Q: What does r²SCAN+D3(BJ) give for LuScS2BrCl (space group Pmm2, No. 25) (remark: without LO-TO splitting)?
A: The highest optical phonon frequency at Γ is 339 cm⁻¹.

Q: What does r2SCAN give for Zn2SnSiAs4 (space group I-42m, No. 121) (remark: without LO-TO splitting)?
A: The highest optical phonon frequency at Γ is 407 cm⁻¹.

Task: estimate the PBEsol result for VPbO2 (space group R-3m) (+3% uniaxial strain along [1-100], other dimensions held) (remark: without LO-TO splitting).
Answer: highest optical phonon frequency at Γ 472 cm⁻¹

Task: estimate the rev-vdW-DF2 result for La2O2BrI (space group P4mm, No. 99) (remark: without LO-TO splitting).
Answer: highest optical phonon frequency at Γ 448 cm⁻¹

Task: estimate the optB88-vdW result for B2 CoGa (space group Pm-3m, No. 221) (remark: without LO-TO splitting).
Answer: highest optical phonon frequency at Γ 224 cm⁻¹

Q: What does PBEsol give for CsKRb2Li4Te4 (space group I4mm, No. 107) (remark: without LO-TO splitting)?
A: The highest optical phonon frequency at Γ is 320 cm⁻¹.

Q: What does r2SCAN give for Al2S3 (space group R-3, No. 148) (remark: without LO-TO splitting)?
A: The highest optical phonon frequency at Γ is 457 cm⁻¹.

Task: estimate the PBEsol result for Ge2CN4 (space group Aea2) (on the lattice of Si2CN4) (remark: without LO-TO splitting).
Answer: highest optical phonon frequency at Γ 2225 cm⁻¹

Q: What does r2SCAN give for α-Al4SiC4 (+3% uniaxial strain parallel to [1-100]) (remark: without LO-TO splitting)?
A: The highest optical phonon frequency at Γ is 918 cm⁻¹.

Task: estimate the PBEsol result for Sr2Bi2O2S3 (space group C2/m, No. 12) (remark: without LO-TO splitting).
Answer: highest optical phonon frequency at Γ 560 cm⁻¹

Task: estimate the PET-OMAD-S+D3(BJ) (machine-learned potential) result for BiSbSTe2 (space group Cm, No. 8) (remark: without LO-TO splitting).
Answer: highest optical phonon frequency at Γ 222 cm⁻¹

Q: What does r2SCAN give for RbLaSnBr6 (space group P312) (+2% biaxial strain in the (11-20) plane) (remark: without LO-TO splitting)?
A: The highest optical phonon frequency at Γ is 164 cm⁻¹.